Within PBEsol, γ-TiCu (P4/nmm) (+1% biaxial strain in the (100) plane) is found to have a DOS at E_F of 0.623 states/eV per atom, a mean carrier speed at the Fermi energy of 3.923 10⁵ m/s, an energy difference ΔE with respect to the unstrained lattice of 1.077 meV atom⁻¹ and a ⟨σ_∥⟩ (tension positive) of 1.651 GPa.

Within GW (G0W0 from PBE), Ga2AlAs3 (P3m1) (+2% uniaxial strain along [11-20]) is found to have a calculated minimum direct energy gap of 1.009 eV.

Within EAM (force field), rhombohedral AlNi (R3̄m) ((0001) biaxial strain, ε_∥ = +1.6%, ε_⊥ = 0) (remark: without LO-TO splitting) is found to have a highest-frequency Γ mode without LO–TO splitting of 360 cm^-1.

Within r2SCAN, hexagonal close-packed Zn (uniaxial strain ∥ [0001]: +1%) (remark: doubtful) is found to have an energy difference ΔE with respect to the unstrained lattice of 0.613 meV atom⁻¹.

Within PBE+D3(BJ), tetragonal ordered FeSe₀.₅Te₀.₅ (P4/nmm) (+3% [110] uniaxial strain, lateral dimensions fixed) is found to have an average nearest-neighbor distance of 2.436 Å, a shortest Fe–neighbor distance in the first coordination shell of 2.394 Å and a longest Fe–X distance (X = first-shell neighbor) of 2.586 Å.

Within PBE, tetragonal BaO₂SeSn (P4/mmm) is found to have an elastic constant C33 of 132.1 GPa, an elastic constant C44 of 27.57 GPa, a ν_VRH of 0.246, a polycrystalline longitudinal sound velocity of 4.747 km/s, a polycrystalline shear wave velocity of 2.755 km/s and a Debye temperature from elastic wave velocities of 335.3 K.

Within PBEsol, hexagonal AsW (P6₃mc) is found to have a density of 12.73 g/cm3, an average nearest-neighbor distance of 2.537 Å, an a-axis lattice constant of 2.970 Å, a c of 8.838 Å and an average nearest-neighbor distance at the 4-coordinate As site of 2.544 Å.

Within TPSS, monoclinic O₈Ti₃W (P2/m) (at a pressure of 7.5 GPa) is found to have a mean density of states in a window of roughly ±0.4 eV centred on E_F of 0.377 states/eV per atom.